{"compound": "Rb₄NCl", "space_group": "C2/m, no. 12", "system": "-1.2% biaxial strain parallel to (001)", "method": "PBEsol", "strain-induced change in total energy [meV per atom]": 0.452, "mean in-plane stress (negative in compression) [GPa]": -0.117}
{"compound": "cassiterite (tin(IV) oxide)", "system": "+1.5% biaxial strain parallel to (110)", "method": "rigid-ion Morse (force field)", "strain-induced change in total energy [meV per atom]": 8.282, "mean in-plane stress (negative in compression) [GPa]": 7.155}